1. one added water molecule (whole or as two hydroxyls) in amorphous In-Ga-Zn oxide (In:Ga:Zn = 1:4:1), mean over sites beside voids, Fermi level at the conduction band minimum, against water vapour: r²SCAN (remark: a learned potential made the glass; not checked against measurements, and a related check on crystals missed; without dispersion) formation energy for the two-OH form at charge 0 -0.78 eV, formation energy, charge 0, as a whole molecule -0.50 eV
2. adsorbed CH₂ on a molybdenum (110) surface already covered with 1.7 ethylbenzene molecules per square nanometer, 1.75 nm² cell, PhEt: ethylbenzene: rev-vdW-DF2 (remark: this method missed its lab check on clean surfaces; the search may have missed a lower arrangement of the layer) formation energy referenced to gas-phase CH₄ and H₂ 0.23 eV
3. Si monovacancy near the interface between Si₂N₂O and Si(001), 9.0 Å past interface 2 into silicon, position bonded to 4 Si, electron chemical potential at the Si VBM, atomic chemical potential from Si: r²SCAN (remark: one site in one model; a nearby site is lower; a lower state of another sort isn't counted; not checked against measurements) E_f (q = +1) 3.91 eV
4. Ni(NO) adsorbate on Ni₂Al₃(101̄1), Al-terminated: r2SCAN+rVV10//rev-vdW-DF2 (remark: the same calculation in rev-vdW-DF2 missed its lab check; a ligand is bound by another atom than usual; some starts fell apart, so it may be short-lived) reaction energy to form it from solid nickel and gaseous NH₃, H₂O and H₂ 1.35 eV
5. As_Ga near the Al₂O₃/GaAs(001) interface with As termination of the GaAs, 8.1 Å into the GaAs from interface 2, the lower As-terminated (001) face of GaAs against Al2O3, at a site bonded to 4 As, Fermi level at the VBM of GaAs, against grey As and α-Ga: HSE06 (remark: one site in one model; a hybrid's energy for a metal is a doubtful reference; not checked against measurements) E_f (q = +2) 1.49 eV, E_f (q = +1) 1.82 eV, E_f (q = 0) 2.50 eV
6. H interstitial near the a-SiO₂/β-Ga₂O₃(2̄01) interface, 5.2 Å into the β-Ga2O3 from interface 1, bonded to 1 O at charge +1, bonded to 1 Ga at charge -1, Fermi level at the VBM of β-Ga2O3, against H2 molecules: r²SCAN (remark: one site in one model; its depth differs with its charge; not checked against measurements) E_f (q = +1) -2.26 eV
7. interstitial O near the SiO₂/Si(001) interface, 0.4 Å from interface 1 into the Si, 2×Si bonds at Q = +2, 2×Si bonds at Q = -2, E_F at Si valence-band top, chemical potential from the isolated O₂ molecule: HISS (remark: one site in one model; includes a wider rearrangement of the stack; its rebonding leaves an atom further out short of a bond; not checked against measurements) E_f (q = -1) -0.30 eV, E_f (q = -2) 1.34 eV
8. O vacancy near the interface of SiO₂ on Si₀.₇₅Ge₀.₂₅(110) strained to Si, site with bonds to 2 Si in the amorphous SiO₂ layer, 5.1 Å from interface 1, E_F at the top of the Si₀.₇₅Ge₀.₂₅ valence band, with respect to O₂ molecules: HISS (remark: one site in one model; the carrier is trapped on other atoms nearby; its rebonding leaves an atom further out short of a bond; the defect moves or rebonds away from this site; not checked against measurements) E_f (q = +1) 6.96 eV
9. an O vacancy near the interface of HfO2/SiO2 on Si(001), 2.3 Å into the amorphous SiO2 from interface 3, the second interface of SiO2 with HfO2, at a site bonded to 2 Si, Fermi level at the VBM of Si, against O2 molecules: HISS (remark: one site in one model; includes a wider rearrangement of the stack; not converged with the cell's size; not checked against measurements) E_f (q = +2) 5.68 eV
10. interstitial O in amorphous InGaZnO4 (cooled at 3 K/ps), at a site where it rests at charge 0 as a peroxide ion, with O bonded to Ga at 2.01 Å, In at 2.19 Å, In at 2.30 Å, and O bonded to Zn at 1.96 Å, In at 2.42 Å, Fermi level at the conduction band minimum, against ½O2: HISS (remark: a learned potential made the glass; not checked against measurements, and a related check on crystals missed; one site in one model) E_f (q = 0) 0.91 eV, E_f (q = -2) -1.46 eV
11. CH₃C on Al/Cu-terminated θ-CuAl₂(101): optB88-vdW//rev-vdW-DF2 (remark: the same calculation in rev-vdW-DF2 missed its lab check) formation energy referenced to gas-phase CH₄ and H₂ 2.38 eV
12. Al(CH3CH(CH2)CH3) adsorbed on Al/Cu-terminated η2-CuAl(001) (axes b < c < a): r2SCAN+rVV10//rev-vdW-DF2 (remark: the same calculation in rev-vdW-DF2 missed its lab check) formation energy relative to Al(s), CH₄(g) and H₂(g) 2.57 eV